DFT results

SrPbMgH6 (space group P3m1, trigonal)
functional: DFT-PBEsol
static relative permittivity: 50.8

lithium hexafluorohafnate (Li2HfF6) (space group P-31m, trigonal), at 3 GPa
functional: DFT-PBEsol
static relative permittivity: 8.7

Mg3Al2O6 (space group R3m, rhombohedral)
functional: DFT-PBEsol
static relative permittivity: 10.1

InGa3Al2N6 (space group C222, orthorhombic)
functional: DFT-r2SCAN
static relative permittivity: 9.7